{"formula": "SiO2(101) (α-cristobalite, 4.9 single silanols/nm²)", "case": "band of the O-C stretch of CH2 bonded to C and O (mixed with the C-C stretch of CH3 bonded to C; one mode per cell) at the reacting site after the step O-H* + SiMe3(OEt) → O-SiMe2(OEt)* + CH4, cell area 1.6 nm²", "xc": "DFT (PBEsol)", "remark": "not checked against measurements; the product may have lower forms; rough, from few k-points", "infrared intensity per cell, sum of the two in-plane polarizations [km/mol]": 190}